Simulation summary

According to r2SCAN meta-GGA, the carbon-carbon pair (C_As–C_As) in CuAu-I ordered In0.5Ga0.5As (In and Ga in alternate (001) planes (the real alloy is mostly random), charge +2, C1 symmetry, atom: the other of the defect's two C, with 1 C and 1 Ga as neighbours) has a C-C-Ga angle of 156 degrees.